Simulation summary

Within HSE06, the (11-20) surface of ScMoC2 in P63/mmc (7.8 Å film) is found to have a computed band gap of 0.00 eV.

Co2 Na3 O6 Sb1 in C2/m was studied in HISS (remark: doubtful: the result may owe much to the strain of another method's geometry), where its computed band gap equals 4.41 eV.